Formula  Symmetry  System  Theory  Result
Cd3ZnSe4  R-3m  -  PET-OMat-S (machine-learned potential)  lowest ω_opt(Γ) (< 0 if imaginary) -52.25 1/cm
trigonal Ga2AlP2As  P3m1  -  PET-MAD-S 1.6 (machine-learned potential)  lowest ω_opt(Γ) (< 0 if imaginary) 66.07 1/cm
trigonal SnGe3  P-3m1  +1.5% biaxial strain in the (0001) plane  PET-OMAD-S (machine-learned potential)  lowest ω_opt(Γ) (< 0 if imaginary) 30.35 1/cm
hexagonal lanthanum scandium oxide (LaScO3)  P63/mmc  +3% uniaxial strain along [0001], other dimensions held  DFT-PBEsol  lowest ω_opt(Γ) (< 0 if imaginary) 74.39 1/cm; relative permittivity ε_r (electronic contribution, averaged over directions) 4.468
rhombohedral GeZrN2  R-3m  -  DFT-PBE  lowest ω_opt(Γ) (< 0 if imaginary) -162.1 1/cm
trigonal MgZnSe2  P3m1  -  MACE-MPA-0 (machine-learned potential)  lowest ω_opt(Γ) (< 0 if imaginary) 27.60 1/cm
monoclinic Ti2ZrN3  P2/m  -  PET-MAD-S 1.6 (machine-learned potential)  lowest ω_opt(Γ) (< 0 if imaginary) 152.4 1/cm
rhombohedral MoSTe  R3m  -2.4% biaxial strain in the (0001) plane, other dimensions held  r2SCAN+D3(BJ)  lowest ω_opt(Γ) (< 0 if imaginary) 166.4 1/cm
AgBiPCl  -  sheet, +1% biaxial strain in its plane  MACE-MPA-0 (machine-learned potential)  lowest ω_opt(Γ) (< 0 if imaginary) -39.18 1/cm
rhombohedral LaGaO3  R-3c  +1.5% biaxial strain in the (0001) plane  DFT-PBEsol  lowest ω_opt(Γ) (< 0 if imaginary) 50.29 1/cm
hexagonal NaAuTe  P63/mmc  -  MACE-MPA-0 (machine-learned potential)  lowest ω_opt(Γ) (< 0 if imaginary) 14.37 1/cm
TiSiO4  P2  +3% uniaxial strain along [001], other dimensions held  SevenNet-l3i5 (machine-learned potential)  lowest ω_opt(Γ) (< 0 if imaginary) 42.85 1/cm